DFT results

- a single Zn adatom on two layers of pseudomorphic Zn on Cu(111): r²SCAN+rVV10 (remark: this method missed its lab check on metal adatoms; the added element's arrangement is assumed) ΔE<sub>ads</sub> from the free atom (negative = exothermic) -0.423 eV